First-principles data

Compound  Symmetry  Theory  Result
AgNi3O2F6  P-3m1  r²SCAN+U  per-atom electron population of the occupied F(2p) states 5.7; centroid of the occupied F 2p PDOS (EF = 0) -4.30 eV
Ti2Ni9Zn  P4/mmm  DFT (r2SCAN)  CIELAB lightness L* 85; CIELAB a* 2; b* value 1; C* 2
Y2Pt9Zn  P4/mmm  DFT (r2SCAN)  principal component of the electric field gradient at the zinc site -0.50 ×10²¹ V/m²; EFG asymmetry parameter η at the Zn site 0.00; Zn quadrupolar coupling constant CQ (absolute value) 1.47 MHz; highest Zn NQR frequency 0.441 MHz
LiLa2OsO6  P21/c  hybrid DFT (HSE06)  computed minimum direct band gap 2.40 eV
V3CrC  C2/m  DFT (r2SCAN)  Bader volume averaged over V sites 10.8 Å^3; Bader volume averaged over Cr sites 14.8 Å^3; Bader volume averaged over C sites 10.7 Å^3
Mg14NiAlO16  P4/mmm  r²SCAN+U  electron density-of-states effective mass 0.36 m₀; CB effective density of states at room temperature 5.5e+18 per cm³; energy separation to the next conduction band of the same spin 1.94 eV; valence band DOS mass 14 m₀; 300 K effective density of valence-band states NV 1.4e+21 per cm³; energy offset ΔE to the next same-spin valence band 0.83 eV
La2MgAg3Ga4  P-4m2  DFT (r2SCAN)  principal component of the electric field gradient at the lanthanum site 7.06 ×10²¹ V/m²; EFG asymmetry parameter η at the La site 0.13; La quadrupolar coupling constant CQ (absolute value) 35.2 MHz; highest La NQR frequency 7.53 MHz; principal component of the electric field gradient at the magnesium site -0.74 ×10²¹ V/m²; EFG asymmetry parameter η at the Mg site 0.00
YCuSnS3  Cmcm  DFT (r2SCAN)  energy separation ΔE to the next valence band 0.07 eV
Sr(ClO2)2  Ccce  r²SCAN+rVV10  closest Cl–O contact distance 1.57 Å; closest Sr–O contact distance 2.58 Å
La2Pt4Ga3Si  P-4m2  DFT (r2SCAN)  D(EF) with spin-orbit interaction 0.54 per eV per atom
Li3CeSc2Te6  C2/m  r²SCAN+rVV10  ⟨q_Bader⟩(Li) 0.90 e; ⟨q_Bader⟩(Ce) 1.67 e; ⟨q_Bader⟩(Sc) 1.71 e; ⟨q_Bader⟩(Te) -1.30 e
CsNaO  P4/nmm  hybrid DFT (HSE06)  computed band gap 3.52 eV
C6H4N2O4  P21/c  r²SCAN+rVV10  principal component of the electric field gradient at the nitrogen site -2.41 ×10²¹ V/m²; EFG asymmetry parameter η at the N site 0.04; N quadrupolar coupling constant CQ (absolute value) 1.19 MHz; highest N NQR frequency 0.906 MHz
La3PtGe3  C2/m  DFT (r2SCAN)  D(EF) with spin-orbit interaction 0.33 per eV per atom
BaWF7  P21/m  r²SCAN+U shifted to the HSE06 gap  computed absorption onset relative to the band gap 3.24 eV; direct absorption onset at α = 10 μm⁻¹ 6.30 eV; direct absorption coefficient at 589 nm 0.73 per μm; ideal solar cell efficiency for a 0.5 μm thick absorber with direct absorption only 2.3 %
C12H18NiO4  P-1  r²SCAN+rVV10  principal component of the electric field gradient at the nickel site -18.9 ×10²¹ V/m²; EFG asymmetry parameter η at the Ni site 0.46; Ni quadrupolar coupling constant CQ (absolute value) 74.1 MHz; highest Ni NQR frequency 38.3 MHz